Computed values

r2SCAN with HSE06 band edges gives Er3Si5/Si(001), with segregated Mg (remark: this method failed its lab check; 4f levels left out) an electron injection barrier of 0.15 eV and a hole injection barrier of 0.97 eV.
r2SCAN+rVV10 with HSE06 band edges gives the Ag(111)–HfSiO4(101) interface an electron injection barrier of 3.69 eV.
r2SCAN with hybrid band edges gives the a-Si0.9Hf0.1O2/3C-SiC insulator-semiconductor interface (remark: a learned potential made the glass; this method failed its lab check) a conduction-band offset ΔEc (insulator minus the semiconductor) of 3.286 eV and a valence-band offset ΔEv (barrier for holes from the semiconductor into the insulator) of 3.625 eV.
r2SCAN+rVV10 with HSE06 band edges gives the AuSn(10-11) (P63/mmc)/HgCdO2(100) (C2/m) interface (remark: this method failed a lab check: a barrier's change between two metals on one substrate) an electron injection barrier of 0.07 eV and a hole injection barrier of 1.78 eV.
r2SCAN+rVV10 with HSE06 band edges gives the Ta2N(11-2-1) (P-31m)/AgAlTe2(110) (I-42d) interface (remark: this method failed a lab check: a barrier's change between two metals on one substrate) an electron injection barrier of 0.68 eV and a hole injection barrier of 1.28 eV.
r2SCAN+rVV10 with HSE06 band edges predicts that the CuAl2(101) (I4/mcm)/NiCl2(0001) (R-3m) interface (remark: this method failed a lab check: a barrier's change between two metals on one substrate) has an electron injection barrier of 1.20 eV and a hole injection barrier of 3.04 eV.
r2SCAN+rVV10 with HSE06 band edges gives the NiSb2(110) (Pnnm)/ZnSe(110) (F-43m) interface (remark: this method failed a lab check: a barrier's change between two metals on one substrate) an electron injection barrier of 0.86 eV and a hole injection barrier of 1.49 eV.
r2SCAN+rVV10 with HSE06 band edges gives the Ti2O(0001) (P-3m1)/LaCuO2(01-12) (R-3m) interface (remark: this method failed a lab check: a barrier's change between two metals on one substrate) an electron injection barrier of 0.85 eV and a hole injection barrier of 2.96 eV.
r2SCAN+rVV10 with HSE06 band edges gives IrTe2/1L WSe2 (remark: this method failed a lab check: a barrier's change between two contacts, against spectra) an electron injection barrier of 1.212 eV and a hole injection barrier of 0.537 eV.
r2SCAN with HSE06 band edges gives PdGa/3C-SiC(001) (remark: this method failed its lab check) an electron injection barrier of 0.57 eV and a hole injection barrier of 1.65 eV.
r2SCAN+rVV10 with HSE06 band edges predicts that the W(110) (Pm-3n)/AlInP2(100) (P-4m2) [zincblende (110)] interface (remark: this method failed a lab check: a barrier's change between two metals on one substrate) has an electron injection barrier of 0.79 eV and a hole injection barrier of 1.39 eV.
r2SCAN+rVV10 with HSE06 band edges gives the Zr3Te(110) (I-4)/CdP2(100) (Pna21) interface (remark: this method failed a lab check: a barrier's change between two metals on one substrate) an electron injection barrier of 1.28 eV and a hole injection barrier of 0.83 eV.
r2SCAN with HSE06 band edges predicts that TaRh3 on GaN(000-1) (remark: this method failed its lab check) has an electron injection barrier of 1.24 eV and a hole injection barrier of 1.91 eV.
r2SCAN with HSE06 band edges gives YSn3/c-BN(110) (remark: this method failed its lab check) an electron injection barrier of 2.06 eV and a hole injection barrier of 3.72 eV.
r2SCAN with HSE06 band edges predicts that Mg2La/6H-SiC(000-1) (remark: this method failed its lab check) has an electron injection barrier of 2.46 eV and a hole injection barrier of 0.45 eV.
r2SCAN with HSE06 band edges gives Zr3Ga2/β-Ga2O3(001) (remark: this method failed its lab check) an electron injection barrier of 0.02 eV and a hole injection barrier of 4.17 eV.
r2SCAN+rVV10 with HSE06 band edges predicts that the Co(0001) (P63/mmc)/AlSb(110) (F-43m) interface (remark: this method failed a lab check: a barrier's change between two metals on one substrate) has an electron injection barrier of 0.93 eV and a hole injection barrier of 0.63 eV.
r2SCAN+rVV10 with HSE06 band edges gives PdTe2/1L WSSe (S side down) (remark: this method failed a lab check: a barrier's change between two contacts, against spectra) an electron injection barrier of 0.78 eV and a hole injection barrier of 1.15 eV.
r2SCAN with HSE06 band edges gives V4As3/ZnO(10-10) (remark: this method failed its lab check) an electron injection barrier of 0.08 eV and a hole injection barrier of 2.42 eV.
r2SCAN+rVV10 with HSE06 band edges predicts that Pt(001) on BaF2(111) (fluorite structure) has an electron injection barrier of 4.43 eV.
r2SCAN with HSE06 band edges predicts that VPd3/4H-SiC(000-1) (remark: this method failed its lab check) has an electron injection barrier of 1.05 eV and a hole injection barrier of 2.09 eV.
r2SCAN+rVV10 with HSE06 band edges predicts that the CuAu3(110) (Pm-3m)/AlInN2(100) (Pmc21) [wurtzite (11-20)] interface (remark: this method failed a lab check: a barrier's change between two metals on one substrate) has an electron injection barrier of 1.14 eV and a hole injection barrier of 1.37 eV.
r2SCAN+rVV10 with HSE06 band edges gives the La10Si8O3(10-10) (P6/mmm)/SrGa4O7(100) (C2/c) interface (remark: this method failed a lab check: a barrier's change between two metals on one substrate) an electron injection barrier of 0.56 eV and a hole injection barrier of 3.81 eV.
r2SCAN with HSE06 band edges predicts that YNi5/3C-SiC(001) (remark: this method failed its lab check) has an electron injection barrier of 0.42 eV and a hole injection barrier of 1.80 eV.
r2SCAN+rVV10 with HSE06 band edges predicts that the TaC(100) (Fm-3m)/ZnS(110) (F-43m) interface (remark: this method failed a lab check: a barrier's change between two metals on one substrate) has an electron injection barrier of 1.41 eV and a hole injection barrier of 1.99 eV.
r2SCAN with HSE06 band edges predicts that Gd5Si3 on Si(111), with segregated Cl (remark: this method failed its lab check; 4f levels left out) has an electron injection barrier of 0.27 eV and a hole injection barrier of 0.85 eV.
HSE06 predicts that chlorine at an interfacial interstitial position in the PtSi(001)/Si(001) contact (0.84×10¹⁴ cm⁻²) (remark: another sort of site lies lower; an idealized interface; the same calculation in r2SCAN failed its lab check) has a barrier height for electrons (ΦB,n) of 0.89 eV and a p-type Schottky barrier height of 0.26 eV.
r2SCAN with HSE06 band edges gives PdSi/GaN(10-10) (remark: this method failed its lab check) an electron injection barrier of 0.86 eV and a hole injection barrier of 2.29 eV.
r2SCAN+rVV10 with HSE06 band edges predicts that As(0001)/1L antimonene (remark: this method failed a lab check: a barrier's change between two contacts, against spectra) has an electron injection barrier of 0.72 eV and a hole injection barrier of 0.75 eV.
HSE06 gives Ge→P substitution at the TiGe2(010)/Ge(001) junction interface (1.24×10¹⁴ cm⁻²) (remark: an idealized interface; the same calculation in r2SCAN failed its lab check) a barrier height for electrons (ΦB,n) of 0.57 eV and a p-type Schottky barrier height of 0.18 eV.
r2SCAN+rVV10 with HSE06 band edges gives the YMg(111) (Pm-3m)/MgB9N(0001) (R-3m) interface (remark: this method failed a lab check: a barrier's change between two metals on one substrate) an electron injection barrier of 0.70 eV and a hole injection barrier of 1.65 eV.
r2SCAN with HSE06 band edges gives InBi on 4H-SiC(000-1) (remark: this method failed its lab check) an electron injection barrier of 2.40 eV and a hole injection barrier of 0.74 eV.